Relaxed structures from a DFT study of interstitial H near the interface of nitrided SiO2 on the polar faces of 4H-SiC

They can include metastable forms and reference structures, such as a clean host or a free molecule. Learned potentials proposed many of the starting structures, and made any amorphous part.

A periodic cell (C83H4N13O62Si122, net moment 1 μB), relaxed in HSE06:
284
Lattice="11.0972 0 0 -0.4268 11.089 0 -0.4669 -0.38 26.8402" pbc="T T T"
C 7.982 0.681 0.512
C 2.026 2.062 0.722
C 3.288 7.295 0.706
C 0.21 7.944 0.692
C 10.149 2.947 0.777
C 6.332 6.531 0.765
N 4.984 1.376 0.906
N 7.066 3.635 0.939
C 1.211 5.065 0.883
N 8.374 8.791 0.906
N 5.401 9.569 0.889
N 10.561 10.952 0.877
N 4.181 4.29 0.995
N 9.249 5.848 0.991
N 2.451 10.246 0.961
Si 9.739 1.127 1.26
Si 6.674 1.909 1.301
Si 5.023 7.86 1.306
Si 1.991 8.551 1.347
Si 10.051 9.286 1.302
Si 7.101 10.009 1.256
Si 1.577 0.32 1.365
Si 3.753 2.589 1.373
Si 0.766 3.335 1.429
Si 8.77 4.145 1.381
Si 5.828 4.79 1.441
Si 2.939 5.522 1.444
Si 8.046 7.084 1.414
Si 4.135 10.763 1.375
Si -0.166 6.253 1.478
C 9.73 1.089 3.177
C 6.656 1.844 3.208
Si 8.413 2.353 3.214
C 4.991 7.776 3.218
C 1.99 8.498 3.244
C 10.125 9.238 3.22
C 7.129 10.036 3.196
C 1.579 0.379 3.259
C 3.709 2.592 3.272
C 0.74 3.333 3.302
C 8.839 4.134 3.269
C 5.854 4.828 3.313
C 2.879 5.567 3.311
C -0.124 6.287 3.331
C 7.976 7.059 3.291
C 4.141 10.736 3.264
Si 6.274 0.143 3.888
Si 3.286 0.87 3.9
Si 0.303 1.603 3.893
Si 5.423 3.091 3.907
Si 2.449 3.83 3.922
Si 10.543 4.561 3.929
Si 7.553 5.33 3.929
Si 4.581 6.065 3.919
Si 1.586 6.789 3.919
Si 9.687 7.539 3.914
Si 6.698 8.302 3.871
Si 3.707 9.009 3.876
Si 0.719 9.741 3.882
Si 8.839 10.483 3.853
H 8.331 2.35 4.976
C 6.274 0.148 5.795
C 3.286 0.876 5.797
C 0.291 1.609 5.789
C 5.432 3.093 5.802
C 2.442 3.836 5.807
C 10.539 4.57 5.814
C 7.556 5.326 5.815
C 4.578 6.065 5.806
C 1.584 6.793 5.809
C 9.685 7.541 5.802
C 6.693 8.289 5.781
C 3.708 9.007 5.784
C 0.724 9.738 5.782
C 8.834 10.488 5.765
C 8.403 2.357 6.053
Si 1.578 0.371 6.406
Si 3.721 2.602 6.419
Si 0.73 3.337 6.417
Si 5.849 4.826 6.432
Si 2.873 5.565 6.423
Si -0.131 6.309 6.418
Si 7.976 7.057 6.426
Si 4.992 7.788 6.425
Si 2.005 8.516 6.429
Si 10.116 9.261 6.419
Si 7.126 10.005 6.416
Si 4.136 10.732 6.421
Si 9.708 1.09 6.455
Si 6.666 1.854 6.493
Si 8.836 4.122 6.471
C 1.581 0.367 8.289
C 9.697 1.097 8.32
C 3.728 2.606 8.3
C 0.731 3.34 8.3
C 8.827 4.11 8.329
C 5.845 4.825 8.322
C 2.875 5.565 8.302
C -0.137 6.313 8.296
C 7.978 7.051 8.322
C 4.99 7.782 8.318
C 2.003 8.514 8.328
C 10.117 9.264 8.316
C 7.124 10.001 8.312
C 4.135 10.731 8.321
C 6.684 1.862 8.363
Si 2.03 2.082 8.895
Si 10.092 2.843 8.889
Si 1.16 5.101 8.897
Si 8.409 8.778 8.948
Si -0.112 -0.108 8.96
Si 7.982 0.63 8.96
Si 4.98 1.367 8.969
Si 7.124 3.601 8.962
Si 4.14 4.33 8.957
Si 9.267 5.821 8.959
Si 6.269 6.552 8.952
Si 3.285 7.283 8.962
Si 0.29 8.025 8.959
Si 5.416 9.499 8.955
Si 2.427 10.238 8.962
C 10.082 2.84 10.733
C 7.985 0.637 10.85
C 2.041 2.071 10.756
C 7.134 3.604 10.85
C 1.162 5.113 10.758
C 6.272 6.55 10.847
C 8.411 8.786 10.842
C -0.108 -0.096 10.859
C 4.981 1.369 10.856
C 4.143 4.332 10.865
C 9.27 5.812 10.854
C 3.277 7.274 10.868
C 0.277 8.022 10.867
C 5.41 9.489 10.855
C 2.42 10.232 10.873
Si 0.73 3.34 11.154
Si 7.986 7.056 11.447
Si 1.589 0.399 11.516
Si 9.708 1.147 11.45
Si 6.694 1.878 11.454
Si 3.697 2.606 11.475
Si 8.863 4.071 11.452
Si 5.861 4.829 11.49
Si 2.841 5.545 11.498
Si -0.122 6.282 11.501
Si 4.982 7.756 11.5
Si 1.982 8.499 11.493
Si 10.116 9.283 11.487
Si 7.115 10.004 11.465
Si 4.134 10.729 11.474
C 0.733 3.334 12.877
C 9.725 1.176 13.345
C 6.68 1.89 13.32
C 7.995 7.066 13.309
C 7.105 10.014 13.349
C 3.683 2.619 13.381
C 8.901 4.056 13.367
C 5.902 4.838 13.402
C 2.821 5.507 13.434
C 4.965 7.726 13.42
C 1.964 8.488 13.377
C 10.108 9.317 13.394
C 4.132 10.716 13.362
C 1.59 0.422 13.501
C -0.131 6.257 13.451
Si 0.357 1.846 13.9
Si 8.404 2.363 13.932
Si 2.208 3.742 13.894
Si -0.375 4.387 13.905
Si 7.662 5.338 13.931
Si 3.679 8.986 13.934
Si 6.251 0.167 13.953
Si 3.332 0.895 14.014
Si 5.418 3.134 13.997
Si 9.675 7.588 13.963
Si 6.695 8.269 13.977
Si 8.799 10.559 13.951
Si 4.548 5.967 14.062
Si 1.563 6.737 14.089
Si 0.716 9.748 14.073
C 0.732 3.305 15.19
O 7.959 5.462 15.542
H 6.705 8.265 15.457
O 3.639 0.978 15.636
O 8.387 2.197 15.569
O 3.482 8.943 15.556
O 8.544 10.745 15.584
N 6.296 0.42 15.693
O 4.548 5.682 15.701
N 9.506 7.783 15.675
N 5.373 3.113 15.756
N 0.736 9.431 15.817
N 1.63 6.801 15.866
Si 7.918 0.762 16.193
Si 5.055 1.476 16.296
H 0.715 3.276 16.277
Si 2.127 8.441 16.291
Si 8.992 6.327 16.435
Si 5.013 4.503 16.738
O 10.362 5.452 16.701
Si -0.617 8.781 16.699
Si 0.61 6.265 17.182
O 6.127 5.179 17.713
O 0.029 7.691 17.725
O 7.912 0.875 17.77
O 3.922 3.941 17.84
O 8.227 6.774 17.755
O 2.582 8.435 17.817
O 9.782 9.705 17.826
O 4.905 1.529 17.911
Si 6.882 6.35 18.526
O 1.157 5.664 18.609
O 5.963 7.673 18.693
O 0.286 0.667 18.826
Si 3.998 2.598 18.755
O 2.518 1.995 18.96
Si 10.02 10.485 19.214
Si 7.624 0.382 19.268
O 6.035 10.335 19.313
Si 2.466 8.861 19.354
O 2.073 10.428 19.374
Si 1.726 0.748 19.567
Si 5.536 8.838 19.734
O 9.007 -0.241 19.774
O 7.446 5.812 19.933
Si 0.685 6.382 20.028
O 3.947 8.78 19.978
O 7.409 1.726 20.131
O 10.147 6.21 20.125
O 1.431 7.842 20.086
O 4.617 2.809 20.222
O -0.37 9.83 20.556
O 8.927 3.882 20.846
Si 8.81 5.51 20.75
O 6.215 8.454 21.139
O 1.426 0.878 21.165
Si 7.917 2.703 21.328
O 1.197 5.671 21.396
Si 5.129 2.619 21.738
Si 0.218 10.691 21.823
O 6.551 3.383 21.888
O 5.437 1.077 22.149
O 7.62 10.409 22.139
O 8.575 6.107 22.223
O 8.644 1.829 22.483
Si 6.619 9.204 22.493
O 10.533 0.063 22.762
O 4 3.126 22.758
O 1.266 9.927 22.795
Si 8.975 0.324 22.982
Si 1.3 5.784 23
O 5.339 9.821 23.25
O 7.35 8.151 23.427
Si 5.292 0.242 23.526
O 1.848 4.374 23.532
Si 7.741 6.601 23.492
O 2.345 6.922 23.458
O 6.41 5.703 23.689
O -0.085 6.122 23.748
O 3.735 0.217 23.865
Si 3.197 3.669 24.037
Si 2.043 10.365 24.154
O 8.622 0 24.543
O 4.589 7.325 24.673
O 6.151 0.88 24.761
O 4.204 4.691 24.78
Si 5.297 5.875 24.835
O 8.652 6.546 24.804
Si 2.995 7.53 24.795
O 2.566 9.061 24.924
O 1.527 0.143 25.127
O 2.66 2.547 25.07
Si 10.134 6.054 25.105
O -0.029 2.169 25.192
O 8.298 2.349 25.341
Si 7.612 0.854 25.491
O 9.985 4.471 25.46
Si 1.44 1.662 25.681
Si 9.759 2.91 25.806
O 2.555 6.724 26.14
O -0.284 7.138 26.14
O 6.104 5.898 26.225
H 0.786 4.693 26.633

A periodic cell (C83H4N13O62Si122, charge -1), relaxed in HSE06:
284
Lattice="11.0972 0 0 -0.4268 11.089 0 -0.4669 -0.38 26.8402" pbc="T T T"
C 7.992 0.7 0.556
C 2.03 2.061 0.735
C 3.29 7.292 0.717
C 0.208 7.944 0.713
C 10.133 2.945 0.813
C 6.337 6.523 0.774
N 4.997 1.375 0.93
C 1.215 5.059 0.892
N 8.386 8.775 0.892
N 5.397 9.562 0.873
N 10.556 10.961 0.903
N 7.099 3.62 0.975
N 4.195 4.285 1
N 9.253 5.819 1.036
N 2.453 10.245 0.969
Si 9.75 1.133 1.319
Si 5.026 7.859 1.316
Si 10.046 9.288 1.338
Si 7.103 9.986 1.266
Si 1.58 0.317 1.386
Si 6.671 1.914 1.36
Si 3.761 2.586 1.391
Si 8.054 7.075 1.429
Si 1.992 8.551 1.364
Si 4.146 10.758 1.403
Si 0.764 3.333 1.452
Si 8.775 4.128 1.475
Si 5.848 4.78 1.46
Si 2.947 5.516 1.452
Si -0.162 6.249 1.501
C 9.74 1.15 3.183
C 6.67 1.895 3.214
C 4.986 7.773 3.224
C 10.107 9.258 3.241
C 7.115 9.973 3.151
C 1.592 0.378 3.272
C 3.705 2.595 3.281
C 0.749 3.341 3.315
C 8.823 4.056 3.333
C 5.854 4.838 3.322
C 2.881 5.567 3.317
C -0.123 6.287 3.347
C 7.98 7.045 3.301
C 1.993 8.5 3.256
C 4.172 10.742 3.282
Si 6.376 0.167 3.912
Si 3.305 0.862 3.905
Si 0.311 1.605 3.887
Si 8.384 2.247 3.926
Si 5.421 3.096 3.9
Si 2.451 3.832 3.927
Si 10.531 4.552 3.938
Si 7.567 5.312 3.935
Si 4.582 6.068 3.92
Si 1.588 6.79 3.924
Si 9.687 7.555 3.918
Si 6.699 8.29 3.862
Si 3.717 9.023 3.88
Si 0.706 9.741 3.886
Si 8.758 10.564 3.886
H 7.996 0.624 4.498
C 6.26 0.134 5.818
C 3.289 0.874 5.803
C 0.302 1.607 5.787
C 8.417 2.37 5.824
C 5.431 3.096 5.797
C 2.447 3.836 5.812
C 10.551 4.57 5.82
C 7.557 5.328 5.82
C 4.58 6.065 5.808
C 1.589 6.792 5.815
C 9.69 7.535 5.809
C 6.696 8.284 5.779
C 3.711 9.004 5.791
C 0.731 9.735 5.789
C 8.853 10.465 5.796
Si 1.581 0.371 6.4
Si 9.688 1.109 6.404
Si 6.709 1.86 6.424
Si 3.73 2.6 6.413
Si 0.735 3.333 6.411
Si 8.834 4.091 6.418
Si 5.853 4.824 6.423
Si 2.877 5.564 6.42
Si -0.128 6.304 6.414
Si 7.978 7.053 6.42
Si 4.997 7.788 6.42
Si 2.01 8.515 6.426
Si 10.125 9.253 6.424
Si 7.131 10.002 6.416
Si 4.137 10.729 6.424
C 1.584 0.366 8.287
C 9.693 1.106 8.289
C 6.704 1.867 8.321
C 3.734 2.605 8.298
C 0.737 3.338 8.3
C 8.829 4.097 8.296
C 5.848 4.824 8.318
C 2.879 5.564 8.303
C -0.132 6.311 8.297
C 7.982 7.048 8.321
C 4.994 7.78 8.319
C 2.007 8.512 8.331
C 10.125 9.258 8.324
C 7.127 9.995 8.317
C 4.135 10.727 8.327
Si -0.115 -0.104 8.938
Si 7.987 0.632 8.935
Si 4.997 1.368 8.941
Si 2.036 2.079 8.886
Si 10.092 2.841 8.868
Si 7.132 3.596 8.938
Si 4.145 4.329 8.948
Si 1.164 5.098 8.89
Si 9.269 5.81 8.936
Si 6.273 6.549 8.944
Si 8.414 8.775 8.943
Si 5.42 9.498 8.95
Si 3.289 7.282 8.957
Si 0.294 8.022 8.957
Si 2.428 10.237 8.958
C 10.085 2.839 10.72
C -0.108 -0.094 10.847
C 7.988 0.637 10.837
C 4.991 1.369 10.84
C 2.046 2.07 10.751
C 7.138 3.602 10.836
C 1.166 5.111 10.755
C 9.273 5.806 10.841
C 6.276 6.548 10.844
C 8.415 8.783 10.84
C 4.147 4.332 10.861
C 3.28 7.273 10.868
C 0.281 8.019 10.869
C 5.413 9.486 10.854
C 2.421 10.231 10.874
Si 0.733 3.337 11.141
Si 9.709 1.147 11.435
Si 6.699 1.877 11.439
Si 8.866 4.069 11.436
Si 7.991 7.052 11.436
Si 1.589 0.398 11.503
Si 3.704 2.603 11.461
Si 5.865 4.826 11.478
Si 2.845 5.544 11.489
Si -0.12 6.279 11.489
Si 4.986 7.754 11.493
Si 1.985 8.497 11.488
Si 10.119 9.284 11.475
Si 7.119 10.003 11.453
Si 4.138 10.729 11.461
C 0.735 3.332 12.867
C 9.727 1.176 13.336
C 6.683 1.889 13.311
C 7.999 7.064 13.303
C 7.108 10.014 13.342
C 3.687 2.617 13.373
C 8.903 4.054 13.357
C 5.906 4.836 13.396
C 2.824 5.505 13.431
C -0.129 6.255 13.445
C 4.968 7.725 13.418
C 1.967 8.487 13.376
C 10.112 9.317 13.388
C 4.135 10.715 13.355
C 1.591 0.422 13.495
Si 6.253 0.166 13.942
Si 0.358 1.845 13.89
Si 8.407 2.362 13.921
Si 2.21 3.739 13.882
Si -0.373 4.385 13.893
Si 7.666 5.336 13.921
Si 3.683 8.985 13.929
Si 8.802 10.56 13.942
Si 3.334 0.893 14.004
Si 5.421 3.132 13.987
Si 9.678 7.587 13.954
Si 6.699 8.268 13.967
Si 4.552 5.965 14.053
Si 1.565 6.734 14.082
Si 0.718 9.748 14.065
C 0.733 3.304 15.18
H 6.714 8.263 15.447
O 7.96 5.462 15.536
O 3.64 0.977 15.629
O 8.388 2.197 15.561
O 3.485 8.942 15.553
O 8.547 10.746 15.578
N 6.298 0.42 15.686
O 4.55 5.679 15.697
N 9.509 7.784 15.669
N 5.374 3.111 15.751
N 0.737 9.433 15.813
N 1.628 6.799 15.865
Si 7.919 0.763 16.183
Si 5.056 1.474 16.286
H 0.716 3.277 16.268
Si 2.128 8.441 16.283
Si 8.99 6.331 16.428
Si 5.015 4.501 16.731
O 10.357 5.454 16.707
Si -0.615 8.783 16.693
Si 0.607 6.268 17.181
O 6.125 5.182 17.71
O 8.219 6.783 17.745
O 0.027 7.693 17.723
O 7.912 0.877 17.762
O 3.929 3.938 17.84
O 2.579 8.438 17.813
O 9.787 9.707 17.824
O 4.903 1.524 17.903
Si 6.878 6.355 18.521
O 1.151 5.669 18.612
O 5.957 7.676 18.698
O 0.272 0.675 18.829
Si 3.996 2.59 18.751
O 2.511 1.993 18.947
Si 10.013 10.486 19.215
Si 7.618 0.384 19.26
Si 2.458 8.866 19.347
O 6.024 10.342 19.301
O 2.06 10.431 19.367
Si 1.716 0.753 19.563
Si 5.529 8.847 19.734
O 8.994 -0.255 19.766
O 7.443 5.817 19.927
Si 0.677 6.387 20.031
O 3.939 8.789 19.974
O 7.41 1.726 20.127
O 10.138 6.214 20.123
O 1.423 7.849 20.082
O 4.607 2.785 20.223
O -0.377 9.843 20.562
O 8.917 3.884 20.842
Si 8.803 5.513 20.752
O 6.209 8.475 21.14
O 1.42 0.889 21.16
Si 7.908 2.705 21.328
O 1.183 5.684 21.402
Si 5.12 2.614 21.745
Si 0.209 10.708 21.831
O 6.537 3.39 21.874
O 5.445 1.082 22.171
O 8.565 6.106 22.223
O 7.622 10.417 22.153
O 8.63 1.838 22.488
Si 6.618 9.213 22.502
O 10.524 0.086 22.765
O 3.987 3.124 22.756
O 1.261 9.946 22.797
Si 8.966 0.339 23.006
Si 1.288 5.79 23.01
O 5.34 9.826 23.262
O 7.348 8.149 23.421
O 1.842 4.376 23.523
Si 7.736 6.599 23.499
O 2.331 6.929 23.465
Si 5.296 0.247 23.553
O 6.403 5.704 23.691
O -0.097 6.12 23.759
O 3.734 0.224 23.872
Si 3.185 3.669 24.041
Si 2.038 10.377 24.163
O 8.613 0.014 24.562
O 4.581 7.324 24.66
O 6.152 0.878 24.788
O 4.197 4.692 24.773
Si 5.29 5.876 24.842
O 8.647 6.547 24.807
Si 2.99 7.535 24.803
O 2.561 9.067 24.918
O 1.515 0.156 25.125
O 2.644 2.55 25.07
Si 10.128 6.056 25.126
O -0.044 2.181 25.229
O 8.289 2.359 25.354
Si 7.611 0.865 25.536
O 9.975 4.476 25.477
Si 1.428 1.668 25.705
Si 9.739 2.919 25.849
O 2.554 6.73 26.145
O 6.095 5.899 26.227
O -0.295 7.143 26.153
H 0.785 4.688 26.643

A periodic cell (C83H4N13O62Si122, charge -1), relaxed in HSE06:
284
Lattice="11.0972 0 0 -0.4268 11.089 0 -0.4669 -0.38 26.8402" pbc="T T T"
C 7.991 0.7 0.556
C 2.029 2.059 0.724
C 3.291 7.291 0.71
C 0.207 7.942 0.698
C 10.131 2.937 0.815
C 6.337 6.519 0.764
N 5.007 1.375 0.941
C 1.215 5.058 0.885
N 8.377 8.79 0.902
N 5.407 9.564 0.891
N 10.55 10.965 0.908
N 7.096 3.608 0.984
N 4.194 4.284 0.988
N 9.25 5.824 1.021
N 2.453 10.246 0.961
Si 9.736 1.129 1.325
Si 5.029 7.854 1.317
Si 10.048 9.286 1.317
Si 7.105 10.007 1.282
Si 1.58 0.32 1.38
Si 6.682 1.903 1.373
Si 3.759 2.587 1.381
Si 0.765 3.331 1.448
Si 8.049 7.08 1.42
Si 1.995 8.548 1.355
Si 4.142 10.757 1.392
Si 8.775 4.136 1.454
Si 5.843 4.777 1.456
Si 2.948 5.514 1.45
Si -0.161 6.247 1.493
C 9.689 1.128 3.215
C 4.994 7.772 3.22
C 1.994 8.494 3.245
C 10.129 9.237 3.222
C 7.13 10.032 3.201
C 1.579 0.376 3.262
C 6.712 1.856 3.251
C 3.705 2.588 3.261
C 0.744 3.332 3.308
C 8.831 4.087 3.309
C 5.857 4.829 3.311
C 2.885 5.563 3.312
C -0.12 6.285 3.337
C 7.98 7.063 3.281
C 4.145 10.733 3.27
Si 6.28 0.147 3.908
Si 3.288 0.869 3.907
Si 0.3 1.602 3.899
Si 8.414 2.347 3.897
Si 5.418 3.087 3.904
Si 2.452 3.827 3.929
Si 7.558 5.336 3.93
Si 4.588 6.058 3.936
Si 1.592 6.783 3.927
Si 9.689 7.537 3.92
Si 6.701 8.301 3.878
Si 3.713 9.005 3.885
Si 0.724 9.736 3.888
Si 8.84 10.486 3.859
Si 10.541 4.558 3.951
C 6.283 0.159 5.798
C 3.288 0.867 5.796
C 0.307 1.602 5.786
C 8.443 2.322 5.762
C 5.388 3.081 5.762
C 2.438 3.833 5.807
C 10.53 4.562 5.82
C 7.567 5.366 5.783
C 4.595 6.05 5.812
C 1.589 6.787 5.811
C 9.693 7.539 5.801
C 6.696 8.293 5.78
C 3.714 9.004 5.786
C 0.729 9.733 5.781
C 8.841 10.473 5.761
Si 1.585 0.367 6.403
Si 9.695 1.104 6.393
Si 3.72 2.598 6.41
Si 0.723 3.339 6.413
Si 8.766 4.065 6.441
Si 2.889 5.56 6.42
Si -0.133 6.292 6.414
Si 7.98 7.058 6.419
Si 4.998 7.772 6.422
Si 2.011 8.51 6.427
Si 10.12 9.255 6.416
Si 7.123 10.012 6.41
Si 4.154 10.736 6.417
Si 6.723 1.933 6.451
Si 5.904 4.771 6.455
H 7.123 3.583 7.06
C 1.585 0.363 8.284
C 9.69 1.104 8.277
C 6.697 1.816 8.345
C 3.737 2.603 8.294
C 0.744 3.333 8.297
C 8.875 4.104 8.317
C 5.816 4.853 8.348
C 2.872 5.564 8.3
C -0.13 6.316 8.292
C 7.982 7.043 8.317
C 4.992 7.785 8.316
C 2.007 8.512 8.325
C 10.121 9.26 8.31
C 7.131 9.988 8.306
C 4.135 10.725 8.316
Si -0.117 -0.104 8.932
Si 7.986 0.62 8.941
Si 4.997 1.359 8.945
Si 2.041 2.079 8.884
Si 10.102 2.839 8.872
Si 7.132 3.593 8.853
Si 1.162 5.097 8.887
Si 9.277 5.808 8.939
Si 0.295 8.023 8.949
Si 8.412 8.768 8.937
Si 5.42 9.499 8.944
Si 4.139 4.333 8.955
Si 6.266 6.553 8.951
Si 3.29 7.279 8.954
Si 2.431 10.234 8.952
C 2.046 2.066 10.748
C 10.088 2.83 10.722
C -0.107 -0.098 10.841
C 7.994 0.631 10.839
C 4.988 1.366 10.842
C 7.138 3.599 10.808
C 1.164 5.109 10.752
C 9.273 5.807 10.841
C 6.277 6.552 10.848
C 8.416 8.781 10.835
C 5.414 9.487 10.849
C 4.142 4.328 10.865
C 3.28 7.27 10.865
C 0.281 8.018 10.861
C 2.424 10.228 10.867
Si 0.732 3.334 11.139
Si 9.711 1.143 11.435
Si 6.703 1.885 11.424
Si 8.855 4.062 11.42
Si 7.991 7.05 11.435
Si 1.591 0.395 11.497
Si 3.704 2.601 11.462
Si 5.873 4.816 11.463
Si 2.844 5.54 11.488
Si -0.122 6.277 11.485
Si 4.988 7.753 11.491
Si 1.986 8.495 11.483
Si 10.119 9.281 11.47
Si 7.121 10.002 11.451
Si 4.14 10.728 11.459
C 0.737 3.329 12.865
C 9.729 1.172 13.336
C 6.684 1.886 13.304
C 8.904 4.051 13.35
C 8 7.062 13.303
C 7.109 10.01 13.341
C 3.687 2.614 13.374
C 5.907 4.833 13.39
C 2.824 5.503 13.43
C -0.128 6.253 13.443
C 4.968 7.723 13.416
C 1.967 8.485 13.373
C 10.112 9.314 13.385
C 4.135 10.712 13.353
C 1.592 0.418 13.492
Si 6.255 0.165 13.935
Si 0.359 1.842 13.887
Si 8.406 2.361 13.914
Si 2.21 3.737 13.882
Si -0.375 4.382 13.886
Si 7.666 5.332 13.915
Si 3.684 8.983 13.926
Si 8.802 10.557 13.94
Si 3.334 0.891 14.001
Si 5.423 3.129 13.98
Si 4.554 5.961 14.048
Si 9.678 7.584 13.951
Si 6.699 8.265 13.966
Si 1.565 6.732 14.078
Si 0.718 9.746 14.061
C 0.732 3.302 15.178
H 6.713 8.26 15.447
O 7.961 5.457 15.532
O 3.639 0.972 15.628
O 8.388 2.195 15.558
O 3.485 8.94 15.551
O 8.548 10.742 15.577
N 6.299 0.416 15.683
N 5.375 3.107 15.748
O 4.551 5.676 15.694
N 9.511 7.78 15.668
N 0.737 9.431 15.812
N 1.628 6.798 15.863
Si 7.92 0.76 16.177
Si 5.057 1.47 16.281
H 0.714 3.274 16.266
Si 2.128 8.44 16.279
Si 8.99 6.325 16.423
Si 5.015 4.496 16.724
O 10.357 5.451 16.709
Si -0.614 8.779 16.69
Si 0.608 6.266 17.176
O 6.123 5.176 17.709
O 8.222 6.775 17.744
O 0.029 7.691 17.724
O 7.914 0.874 17.759
O 3.929 3.934 17.838
O 2.579 8.438 17.811
O 9.786 9.701 17.824
O 4.904 1.519 17.9
Si 6.879 6.349 18.516
O 1.153 5.666 18.608
Si 3.998 2.586 18.744
O 5.961 7.672 18.696
O 0.274 0.67 18.83
O 2.513 1.99 18.951
Si 10.013 10.482 19.212
Si 7.62 0.38 19.254
Si 2.46 8.862 19.345
O 6.026 10.338 19.303
O 2.063 10.427 19.375
Si 1.718 0.749 19.563
Si 5.531 8.841 19.731
O 8.995 -0.255 19.767
O 7.442 5.812 19.925
Si 0.678 6.385 20.022
O 3.941 8.782 19.973
O 7.41 1.72 20.127
O 10.139 6.211 20.122
O 1.426 7.845 20.083
O 4.611 2.78 20.219
O -0.379 9.837 20.562
Si 8.803 5.509 20.745
O 8.919 3.88 20.842
O 6.209 8.47 21.14
O 1.418 0.885 21.162
Si 7.91 2.7 21.325
O 1.184 5.678 21.395
Si 5.122 2.608 21.737
Si 0.208 10.702 21.827
O 6.54 3.382 21.875
O 5.445 1.076 22.169
O 8.566 6.101 22.219
O 7.624 10.41 22.156
O 8.631 1.834 22.489
Si 6.618 9.206 22.499
O 10.526 0.079 22.769
O 3.989 3.118 22.75
O 1.26 9.938 22.794
Si 8.968 0.334 23.003
Si 1.286 5.782 23
O 5.342 9.82 23.264
O 7.347 8.143 23.422
Si 5.295 0.241 23.549
O 1.84 4.369 23.516
Si 7.734 6.593 23.492
O 2.326 6.923 23.461
O 6.401 5.698 23.684
O -0.099 6.107 23.752
O 3.734 0.216 23.873
Si 3.184 3.663 24.031
Si 2.037 10.369 24.158
O 8.614 0.014 24.564
O 4.579 7.318 24.654
O 6.148 0.872 24.788
O 4.194 4.686 24.767
Si 5.288 5.869 24.833
O 8.644 6.536 24.803
Si 2.987 7.528 24.796
O 2.558 9.06 24.917
O 1.514 0.147 25.121
O 2.641 2.544 25.061
Si 10.126 6.046 25.117
O -0.048 2.17 25.222
O 8.284 2.358 25.358
Si 7.608 0.863 25.531
O 9.975 4.467 25.479
Si 1.426 1.662 25.695
Si 9.739 2.909 25.846
O 2.557 6.724 26.14
O -0.294 7.138 26.141
O 6.094 5.892 26.218
H 0.789 4.684 26.637
